Computed values

β-Si3N4(0001) with 6.0 NH2 and 6.0 NH per nm², etch step (*N)2(*NH)Si(NH2) + HF(g) + MeOH(g) → (*N)2(*NH)SiF + CH3OH(g) + NH3(g) (HF replacing NH2, with MeOH as the proton's relay), 1.50 nm² cell
functional: r²SCAN+rVV10
remark: this method missed its lab check on barriers
TS energy relative to separated reactants: -0.36 eV
E<sub>TS</sub> − E<sub>products</sub>(ads): 1.52 eV

InGaZnO<sub>4</sub> in the amorphous state, O atom (of a hydroxyl; neighbours In at 2.10 Å (which has 6 O), In at 2.14 Å (5 O); H at 0.995 Å; 1.0 Å from the defect) at interstitial H (charge +1; as a hydroxyl; nearest metals Zn at 2.6 Å, In at 2.6 Å, Ga at 2.6 Å, In at 2.7 Å and Zn at 2.8 Å)
functional: LAK on r²SCAN geometries
remark: such values missed their lab check; a learned potential made the glass; includes a lasting rearrangement of the glass
¹⁷O quadrupolar coupling constant C_Q: 5.93 MHz
EFG tensor asymmetry: 0.57